Crystal	Space group	System	Theory	Remark	Result
Al3BiAsSb	P3m1	(11-20) facet, 8.6 Å thick	PBEsol	-	EA 4.2 eV
CeIr2P2	P4/nmm	(100) facet, 8.2 Å thick	PET-OMat-S (machine-learned potential)	-	surface energy per unit area 1.1 J/m^2
TiWCN	P3m1	-	r²SCAN	-	DOS within ~0.4 eV of EF 0.166 states/eV per atom; spin polarization P close to the Fermi level -9.07 %; highest spin moment of any atom 0.738 μB
Mg4TiN4	P-43m	C substituting for N, 12.5% C	PBE	-	calculated largest energy gap near the Fermi level 1.214 eV; calculated energy of the lowest unoccupied state relative to the highest occupied state 0.000 eV
lithium calcium silicate	I-42m	(100) facet, 7.6 Å thick	HSE06@PBE	-	calculated Eg 5.4 eV
In4TeSeS2	P3m1	chlorine on the tellurium site, sublattice concentration 1/4	PBE+D3(BJ)	doubtful	total spin magnetic moment of the cell 0.218 μB; highest spin moment of any atom 0.015 μB
PdAu	R-3m	neutral gold vacancy defect, 32-atom cell, Pd-rich growth conditions	PBE	doubtful: it includes the strain energy of another functional's geometry	ΔEf 0.9 eV
CsRbSnBr6	F-43m	-	PBE+D3(BJ)	doubtful: it includes the strain energy of another functional's geometry	ΔHf -1.6 eV atom⁻¹
WMoS2Te2	Pm	ultrathin sheet, 2-layer	PBE+D3(BJ)	-	mean nearest-neighbor separation 2.527 Å; thickness d from the bottommost to the topmost atom 9.915 Å; mean interlayer distance 6.449 Å
WMoC	P3m1	-	PBEsol	-	elastic modulus C13 232.5 GPa; elastic modulus C33 528.1 GPa; elastic modulus C44 156.7 GPa
GeSnO4	P2_1/c	(001) facet, 10.3 Å thick	SevenNet-l3i5+D3(BJ) (machine-learned potential)	-	surface energy per unit area 1.5 J/m^2
2H-molybdenum disulfide	-	iron on the molybdenum site, sublattice concentration 1/8	r²SCAN	doubtful: it includes the strain energy of another functional's geometry	substitution energy E_sub 3.3 eV
Ge2SiN4	P21/m	(010) surface, 4.5 Å film	PBE	-	IP 6.0 eV
HfTi3N2	Amm2	(010) facet, 7.0 Å thick	PBEsol	-	surface energy per unit area 2.4 J/m^2
In2SeS	R3m	ultrathin sheet, 2-layer	MACE-MPA-0+D3(BJ) (machine-learned potential)	-	cleaving energy 0.3 J/m^2
ZrTiSi2	Pmn2_1	neutral titanium antisite on the zirconium site, 32-atom supercell, referenced to the pure elements	PET-OMAD-S (machine-learned potential)	-	ΔEf 0.5 eV